Simulation summary

Compound, Case, Functional, Remark, Net Rh growth per cycle (100 °C) [atoms/nm²]
"thermal ALD of rhodium films on the (111) surface of rhodium from successive pulses of [Rh(η5-C5H4Et)(CO)2], O2 and NH3", "doses: 10 Pa for 2 s then 100 Pa for 10 s then 100 Pa for 10 s, with 5 s purges", a mean-field microkinetic model on rev-vdW-DF2 (worse than guessing on published processes), "this model missed its lab check; the model has no sink for the precursor's carbon, so any that stays limits growth; no growth of Rh, with solid C favoured; that may be false, as this functional puts deposition too far uphill", 0.00